1. La4SbP2Te (space group P2/m, no. 10): LDA heat of formation -1.56 eV/atom
2. W3VS6Se2 (space group P3m1), at 2 GPa: r2SCAN+D3(BJ)-ATM average volume per atom 17.9 Å3/atom